Th2Mn2I (space group Cmcm) by r2SCAN meta-GGA => largest atom-resolved magnetic moment 2.67 Bohr magnetons, μ0M 0.00 T, abs(P(EF)) 0.0 %, E(lowest non-FM order) − E(FM) -154 meV per magnetic atom
AlBeLi₂ (space group F-43m, cubic) by DFT (PBE) => ΔHf -0.03 eV/atom
Zn₄MgPr (space group F-43m, cubic) by r2SCAN meta-GGA => theoretical density 6.37 g/cm³, signed distance to the hull of all other phases (positive above) 104 meV/atom, DOS at EF 0.28 per eV per atom
CoCsO₂ (space group P-1, triclinic) by r²SCAN+U => theoretical density 4.89 g/cm³
YbPt (space group Pm-3m) by DFT (PBE) => theoretical density 14.58 g/cm³, signed distance to the hull of all other phases (positive above) 26 meV/atom, crystal binding energy relative to isolated atoms 4.62 eV/atom, DOS at EF 2.40 per eV per atom
NiNa₅S₄ (space group I-42m, tetragonal) by BEEF-vdW => cell volume per atom 23.8 A^3/atom
Sc3RhO6 (space group R-3) by r²SCAN+rVV10 => theoretical density 4.80 g/cm³, crystal binding energy relative to isolated atoms 6.72 eV/atom
Sc3MgH4 (space group P4/mmm) by DFT (PBE) => theoretical density 2.65 g/cm³, signed distance to the hull of all other phases (positive above) 10 meV/atom, crystal binding energy relative to isolated atoms 3.37 eV/atom, DOS at EF 0.45 per eV per atom